crystal, symmetry, case, theory, remark, result
Y₀.₁₂₅Gd₀.₈₇₅VO₄, "I4₁/amd, #141", substitutionally disordered alloy, r2SCAN meta-GGA, -, formation energy -3.3 eV per atom
monoclinic zirconia, -, nearest-neighbor Nb_Zr–Fᵢ pair, r2SCAN meta-GGA, Nb_Zr–F_i(+2) can rearrange into a lower defect; Nb_Zr–F_i(+2) is lower with its parts further apart; Nb_Zr–F_i can rearrange into a lower defect; the host may rearrange around Nb_Zr–F_i(+2); F_i(+1) can rearrange into a lower defect; F_i can rearrange into a lower defect, binding energy (positive if they attract) (Nb_Zr(+1) + F_i(+1) → Nb_Zr–F_i(+2)) -0.17 eV
(0 1 1) orthorhombic K₂OsCOBr₅ surface, "Pnma, #62", O termination above KBr, r2SCAN+rVV10, -, moment within spheres of topmost atoms (Os) 0.43 μB
(0 0 1) orthorhombic strontium metaborate surface, "Pbcn, #60", "O termination above B, from the bulk band edges", HSE06 hybrid DFT, -, electron affinity 0.4 eV